Simulation summary

Task: estimate the HSE06-D3//r2SCAN+rVV10 result for pyrrolidine adsorbed on hydroxylated α-Al2O3(0001), with 15.3 bridging OH per nm² (coverage 0.73 per nm², intact) (remark: not checked against measurements).
Answer: Ead (negative values indicate attraction to the surface) -0.75 eV

Q: What does rev-vdW-DF2 give for aniline adsorbed on Ru(0001), with a quarter layer of O in hcp hollows (2×2) (coverage 0.99 per nm², intact) (remark: not checked against measurements)?
A: The Ead (negative values indicate attraction to the surface) is -1.56 eV.

Task: estimate the RPBE-D3//r2SCAN+rVV10 result for NH₂ on a Si(100)-(2×1) slab whose dimer atoms each carry one H (coverage 0.85 per nm², intact) (remark: not checked against measurements; at best metastable, as a reacted form is lower in r2SCAN+rVV10; a bond of the surface opens).
Answer: Ead (negative values indicate attraction to the surface) -1.60 eV

Task: estimate the rev-vdW-DF2 result for hexafluorobutadiene adsorbed on TiN(111), with a full layer of NH in the places of the next N (coverage 1.08 per nm², intact) (remark: not checked against measurements; an idealized termination).
Answer: Ead (negative values indicate attraction to the surface) -0.34 eV

Task: estimate the optB88-vdW//rev-vdW-DF2 result for AlCl₃ adsorbed on the mixed aluminum/nickel-terminated (110) face of NiAl already covered with 7.5 chlorine atoms per square nanometer (0.94 nm² cell) (remark: the same calculation in rev-vdW-DF2 missed its lab check on clean surfaces; the layer rearranges into a higher form than its reference, and a lower one may exist; an adsorbed state may be short-lived).
Answer: adsorption energy, with more negative values meaning stronger binding -0.55 eV and adsorption energy penalty vs. the clean surface (positive = weaker binding) 1.19 eV

Task: estimate the r2SCAN+rVV10 result for SiHMe3 adsorbed on α-cristobalite SiO2(101) with 2.4 OSiMe3 and 2.4 OH per nm² (coverage 0.61 per nm², intact) (remark: not checked against measurements; distant slab atoms move, so it may depend on the cell's size; one of several forms of this termination).
Answer: Ead (negative values indicate attraction to the surface) -0.38 eV

Q: What does HSE06-D3//r2SCAN+rVV10 give for N₂H₄ adsorbate on a hydroxylated monoclinic HfO₂(-111) surface with terminal and bridging OH coverages of 2.3 and 2.3 per nm², respectively (coverage 0.76 per nm², intact) (remark: not checked against measurements)?
A: The Ead (negative values indicate attraction to the surface) is -1.71 eV.

Q: What does rev-vdW-DF2 give for PhSH adsorbed on bare Co(0001) (coverage 1.19 per nm², intact) (remark: the same calculation in r2SCAN+rVV10 missed its lab check; at best metastable, as a reacted form is lower in r2SCAN+rVV10)?
A: The Ead (negative values indicate attraction to the surface) is -2.03 eV.

Q: What does HSE06-D3//r2SCAN+rVV10 give for PH₃ on the bare AlN(10-10) surface (coverage 1.08 per nm², intact) (remark: not checked against measurements)?
A: The Ead (negative values indicate attraction to the surface) is -1.27 eV.

Q: What does ωB97M-V//r2SCAN+rVV10 give for AlMe3 adsorbed on bare amorphous InGaZnO4 (coverage 0.86 per nm², intact) (remark: not checked against measurements; one small patch, and a learned potential made the glass; counts from the monomer, though the vapour can be largely dimers; at best metastable, as a reacted form is lower in r2SCAN+rVV10)?
A: The Ead (negative values indicate attraction to the surface) is -2.43 eV.

Task: estimate the rev-vdW-DF2//r2SCAN+rVV10 result for AlMe2Cl adsorbed on β-Si3N4(0001) with 6.0 Si-H and 6.0 NH per nm² (coverage 0.67 per nm², intact) (remark: not checked against measurements; counts from the monomer, though the vapour can be largely dimers).
Answer: Ead (negative values indicate attraction to the surface) -1.02 eV

Q: What does vdW-DF2 give for ZrCl4 adsorbed on bare Cu(111) (coverage 1.14 per nm², intact) (remark: the same calculation in r2SCAN+rVV10 missed its lab check)?
A: The Ead (negative values indicate attraction to the surface) is -0.25 eV.

Q: What does rev-vdW-DF2 give for Al(CH₃)F₂ on Al-terminated gamma-TiAl(110) (remark: this method missed its lab check)?
A: The adsorption energy, with more negative values meaning stronger binding is -1.89 eV and the E_form using solid Al and CH₄, HF and H₂ gases as references is -3.94 eV.

Q: What does r2SCAN+rVV10//rev-vdW-DF2 give for F adatom on the Ir(111) surface with an initial Si areal density of 16.5 nm⁻² (1.03 nm² cell) (remark: the same calculation in rev-vdW-DF2 missed its lab check on clean surfaces; the layer has a lower arrangement that the search missed; the layer is metastable)?
A: The adsorption energy, with more negative values meaning stronger binding is -5.52 eV and the adsorption energy penalty vs. the clean surface (positive = weaker binding) is -2.01 eV.

Q: What does RPBE-D3//r2SCAN+rVV10 give for adsorbed Si₂H₆ on the Si₀.₅Ge₀.₅(100)-2×1 surface with singly Cl-terminated dimers (one Cl per dimer atom) (coverage 0.82 per nm², intact) (remark: not checked against measurements; one random arrangement of the alloy; at best metastable, as a reacted form is lower in r2SCAN+rVV10)?
A: The Ead (negative values indicate attraction to the surface) is -0.22 eV.

Q: What does r2SCAN+rVV10//rev-vdW-DF2 give for Al(C₂H₅)₃ on the Al-precovered (16.4 atoms nm⁻²), Al/Sc-terminated Al₃Sc(111) surface (1.16 nm² cell) (remark: the same calculation in rev-vdW-DF2 missed its lab check on clean surfaces; the surface itself rearranges; an adsorbed state may be short-lived)?
A: The adsorption energy, with more negative values meaning stronger binding is -1.47 eV and the adsorption energy penalty vs. the clean surface (positive = weaker binding) is -0.01 eV.

Task: estimate the RPBE//rev-vdW-DF2 result for CH3 adsorbed on Al-terminated Al3Ti(110) (remark: the same calculation in rev-vdW-DF2 missed its lab check).
Answer: adsorption energy, with more negative values meaning stronger binding -1.61 eV and energy of formation from CH₄(g) and H₂(g) 0.76 eV

Q: What does rev-vdW-DF2 give for Al(N(CH3)2)(CH3)2 adsorbed on Mo(111) (remark: this method missed its lab check)?
A: The adsorption energy, with more negative values meaning stronger binding is -3.56 eV and the E_form using solid Al and CH₄, NH₃ and H₂ gases as references is -0.72 eV.

Q: What does optB88-vdW//rev-vdW-DF2 give for CH₃CHCH₂/CoSi₂(111) (Si-terminated) (remark: the same calculation in rev-vdW-DF2 missed its lab check)?
A: The adsorption energy, with more negative values meaning stronger binding is -0.53 eV and the energy of formation from CH₄(g) and H₂(g) is 2.27 eV.

Task: estimate the r2SCAN+rVV10 result for O₂/Ni(111), clean surface (coverage 1.20 per nm², intact) (remark: this method missed its lab check; at best metastable, as a reacted form is lower in r2SCAN+rVV10).
Answer: Ead (negative values indicate attraction to the surface) -1.77 eV

Q: What does HSE06-D3//r2SCAN+rVV10 give for acetylacetone (enol) adsorbed on fluorinated rutile TiO2(110), with 5.2 terminal F and 5.2 bridging F per nm² (coverage 0.87 per nm², intact) (remark: not checked against measurements; the program warned about an electronic state; the gap nearly closes, so it's sensitive to the cell and method; depends on the slab's thickness; the surface is metastable, as it has a lower form)?
A: The Ead (negative values indicate attraction to the surface) is -0.58 eV.

Q: What does rev-vdW-DF2//r2SCAN+rVV10 give for a single H atom on hydroxylated monoclinic-phase ZrO₂(-111) with a bridging OH density of 4.5 nm⁻² (coverage 0.75 per nm²) (remark: not checked against measurements; a bond of the surface opens)?
A: The Ead (negative values indicate attraction to the surface) is -1.03 eV and the ΔE_ads relative to ½ H₂(g) is 1.40 eV.

Q: What does r2SCAN+rVV10//rev-vdW-DF2 give for H₂(ads) on Cl-precovered Rh(111) with an Cl areal density of 4.0 × 10^14 cm⁻² (1.01 nm² cell) (remark: the same calculation in rev-vdW-DF2 missed its lab check on clean surfaces; the slab's lower magnetic state isn't used)?
A: The adsorption energy, with more negative values meaning stronger binding is -0.52 eV.

Q: What does rev-vdW-DF2//r2SCAN+rVV10 give for ZnMe2 adsorbed on hydroxylated wurtzite ZnO(10-10), with 3.0 terminal OH, 3.0 bridging OH and 3.0 H2O per nm² (coverage 0.75 per nm², intact) (remark: not checked against measurements)?
A: The Ead (negative values indicate attraction to the surface) is -0.35 eV.

Q: What does rev-vdW-DF2 give for SiMe3(OH) adsorbed on bare C54-TiSi2(001) (coverage 0.64 per nm², intact) (remark: not checked against measurements; the thin slab distorts; the surface is metastable, as it has a lower form)?
A: The Ead (negative values indicate attraction to the surface) is -1.25 eV.

Q: What does HSE06-D3//r2SCAN+rVV10 give for ZrCl₄ adsorbed on germanium (100)-(2×1) with one OH and one H on every dimer, the OH groups lined up on the same side of the row (coverage 0.78 per nm², intact) (remark: not checked against measurements; at best metastable, as a reacted form is lower in r2SCAN+rVV10)?
A: The Ead (negative values indicate attraction to the surface) is -1.75 eV.

Task: estimate the ωB97M-V//r2SCAN+rVV10 result for HfCl4 adsorbed on a free monolayer of MoS2 (coverage 0.72 per nm², intact) (remark: not checked against measurements).
Answer: Ead (negative values indicate attraction to the surface) -0.54 eV

Task: estimate the r2SCAN+rVV10//rev-vdW-DF2 result for CH3NCH2 adsorbed on Si-terminated tetragonal MoSi2(112) (remark: the same calculation in rev-vdW-DF2 missed its lab check).
Answer: adsorption energy, with more negative values meaning stronger binding -1.82 eV and reaction energy to form it from the gases CH₄, NH₃ and H₂ 1.67 eV

Task: estimate the ωB97M-V//r2SCAN+rVV10 result for F2 adsorbed on a free monolayer of h-BN (coverage 0.74 per nm², intact) (remark: not checked against measurements; at best metastable, as a reacted form is lower in r2SCAN+rVV10).
Answer: Ead (negative values indicate attraction to the surface) 0.17 eV